First-principles data

Within r2SCAN meta-GGA, Ag₂HgPbS₂Te₂ [Aem2, no. 39] (in the unit cell of Ag₂HgGeS₂Te₂) is found to have a mean NN distance of 2.562 Å and an average nearest-neighbor distance at the 4-coordinate Pb site of 2.703 Å.